With ωB97M-V//ωB97X-D3(BJ), we obtain for the gas-phase dissociative electron attachment e⁻ + GaCl2(OSiMe3) → GaCl(OSiMe3) + Cl⁻ (remark: not checked against measurements) a thermochemical reaction threshold ΔE(0 K) of 0.64 eV.
With PBE0-D3(BJ)//ωB97X-D3(BJ), we obtain for the gas-phase ion-pair formation e⁻ + In(OMe) → In⁺ + OCH3⁻ + e⁻ (remark: not checked against measurements) a thermochemical reaction threshold ΔE(0 K) of 7.68 eV.
With r²SCAN-D4//ωB97X-D3(BJ), we obtain for the gas-phase ion-pair formation e⁻ + GaBr3(thf) → GaBr3⁻ + THF⁺ + e⁻ (thf: tetrahydrofuran) (remark: not checked against measurements) a thermochemical reaction threshold ΔE(0 K) of 7.92 eV.
Calculations on gas-phase negative ion formation via e⁻ + CF$_3$OCF$_3$ → CF$_3$OCF$_2$⁻ + F (parent molecule: bis(trifluoromethyl) ether) with B2GP-PLYP-D3(BJ)//ωB97X-D3(BJ) (remark: not checked against measurements) yield a thermochemical reaction threshold ΔE(0 K) of 3.11 eV.
With r²SCAN-D4//ωB97X-D3(BJ), we obtain for the gas-phase dissociative ionization e⁻ + CH2FCHF → CHF=CHF + H⁺ + 2 e⁻ (parent molecule: 1,2-difluoroethyl radical) (remark: not checked against measurements) a thermochemical reaction threshold ΔE(0 K) of 15.39 eV.
Calculations on the ionizing collision of an electron with a free SnH$_3$(SiH$_3$) molecule producing SnH$_2$(SiH$_3$) + H⁺ + 2e with B2GP-PLYP-D3(BJ)//ωB97X-D3(BJ) (remark: not checked against measurements) yield a thermochemical reaction threshold ΔE(0 K) of 16.63 eV.
Calculations on the gas-phase dissociative ionization e⁻ + In(SH)2 → In(SH)⁺ + SH + 2 e⁻ with ωB97M-V//ωB97X-D3(BJ) (remark: not checked against measurements) yield a thermochemical reaction threshold ΔE(0 K) of 9.93 eV.
Calculations on the electron-impact fragmentation of GeH$_3$(NCO) gas into the cation GeH$_2$(NCO)⁺ and the atomic anion H⁻ with ωB97M-V//ωB97X-D3(BJ) (remark: not checked against measurements) yield a thermochemical reaction threshold ΔE(0 K) of 10.48 eV.
With PBE0-D3(BJ)//ωB97X-D3(BJ), we obtain for the gas-phase dissociative ionization e⁻ + SiOI2 → SiOI⁺ + I + 2 e⁻ (remark: not checked against measurements) a thermochemical reaction threshold ΔE(0 K) of 11.54 eV.
With ωB97M-V//ωB97X-D3(BJ), we obtain for the gas-phase ion-pair formation e⁻ + SiMe2(OH)2 → SiMe2(OH)⁺ + OH⁻ + e⁻ (remark: not checked against measurements) a thermochemical reaction threshold ΔE(0 K) of 10.10 eV.
Calculations on the gas-phase DEA pathway from NH$_2$Br to H plus a NHBr⁻ ion consisting of weakly bound subunits with B2GP-PLYP-D3(BJ)//ωB97X-D3(BJ) (remark: not checked against measurements) yield a thermochemical reaction threshold ΔE(0 K) of 2.24 eV.
Calculations on the gas-phase dissociative ionization e⁻ + TeCl(OMe) → TeCl + OCH3⁺ (rearranged) + 2 e⁻ with r²SCAN-D4//ωB97X-D3(BJ) (remark: not checked against measurements) yield a thermochemical reaction threshold ΔE(0 K) of 9.49 eV.
Calculations on the reaction SiFClI(g) + e⁻ → SiFCl⁺(g) + I(g) + 2e⁻ with B2GP-PLYP-D3(BJ)//ωB97X-D3(BJ) (remark: not checked against measurements) yield a thermochemical reaction threshold ΔE(0 K) of 11.33 eV.
Calculations on the gas-phase dissociative ionization e⁻ + BiMe2 → BiMe⁺ + CH3 + 2 e⁻ with CCSD(T)//ωB97X-D3(BJ) (remark: not checked against measurements) yield a thermochemical reaction threshold ΔE(0 K) of 9.16 eV.
Calculations on the gas-phase dissociative ionization e⁻ + Si2HCl5 → Si(SiCl3)Cl2 + H⁺ + 2 e⁻ (parent molecule: pentachlorodisilane) with r²SCAN-D4//ωB97X-D3(BJ) (remark: not checked against measurements) yield a thermochemical reaction threshold ΔE(0 K) of 17.14 eV.
Calculations on the gas-phase dissociative ionization e⁻ + EtPO3H2 → CH3CH2PO2OH + H⁺ + 2 e⁻ (parent molecule: ethylphosphonic acid) with PBE0-D3(BJ)//ωB97X-D3(BJ) (remark: not checked against measurements) yield a thermochemical reaction threshold ΔE(0 K) of 18.23 eV.
With B2GP-PLYP-D3(BJ)//ωB97X-D3(BJ), we obtain for gas-phase negative ion formation via e⁻ + HfOBr$_2$ → HfBr$_2$ + O⁻ (remark: not checked against measurements) a thermochemical reaction threshold ΔE(0 K) of 6.05 eV.
With PBE0-D3(BJ)//ωB97X-D3(BJ), we obtain for the gas-phase dissociative ionization e⁻ + Cu(NH2)(acac) → Cu(acac) + NH2⁺ + 2 e⁻ (acac: acetylacetonato) (remark: not checked against measurements; the double hybrid and the other functionals disagree) a thermochemical reaction threshold ΔE(0 K) of 13.57 eV.
Calculations on the gas-phase dissociative ionization e⁻ + B(CH2SiMe3)Cl2 → B(CH2SiMe3)Cl⁺ + Cl + 2 e⁻ with r²SCAN-D4//ωB97X-D3(BJ) (remark: not checked against measurements) yield a thermochemical reaction threshold ΔE(0 K) of 11.23 eV.
Calculations on the gas-phase dissociative electron attachment e⁻ + InCl2(dmp) → InCl(dmp) + Cl⁻ (dmp: 3-dimethylaminopropyl) with PBE0-D3(BJ)//ωB97X-D3(BJ) (remark: not checked against measurements) yield a thermochemical reaction threshold ΔE(0 K) of 0.64 eV.
Calculations on gas-phase negative ion formation via e⁻ + GeH$_3$Cl → GeH$_2$Cl⁻ + H with r²SCAN-D4//ωB97X-D3(BJ) (remark: not checked against measurements) yield a thermochemical reaction threshold ΔE(0 K) of 1.15 eV.
Calculations on the gas-phase dissociative ionization e⁻ + Ru(C4H6)(CO) → Ru(CO) + 1,3-C4H6⁺ + 2 e⁻ (ligand: butadiene) with B2GP-PLYP-D3(BJ)//ωB97X-D3(BJ) (remark: not checked against measurements) yield a thermochemical reaction threshold ΔE(0 K) of 11.64 eV.
With CCSD(T)//ωB97X-D3(BJ), we obtain for the dissociative (e,2e) reaction of gas-phase PdO leading to O⁺ and atomic Pd (remark: not checked against measurements) a thermochemical reaction threshold ΔE(0 K) of 15.81 eV.
With ωB97M-V//ωB97X-D3(BJ), we obtain for the gas-phase ion-pair formation e⁻ + Ir(Me-amd)(CO)2 → Ir(Me-amd)(CO)⁻ (rearranged) + CO⁺ + e⁻ (Me-amd: N,N'-dimethylacetamidinato) (remark: not checked against measurements) a thermochemical reaction threshold ΔE(0 K) of 15.59 eV.